At the DFT-r2SCAN level, a Ga atom (bonded to 4 O; 3.82 Å from the defect) at an O vacancy (charge +2; the missing O was bonded to 2 Ga and 1 Zn; nearest metals Zn at 1.9 Å, Ga at 2.1 Å, Ga at 2.7 Å, In at 3.6 Å and Ga at 3.8 Å) in amorphous InGaZnO4 (remark: not checked against measurements; a learned potential made the glass; includes a lasting rearrangement of the glass; without the cell's charged background, about 0.2 eV higher per unit of positive charge; with the core hole its sign may differ) shows a ΔEB(Ga 1s, initial state) with respect to the pristine-film Ga average of -0.13 eV and a Ga 1s BE shift (initial state only, same atom, defective minus pristine) of -0.11 eV.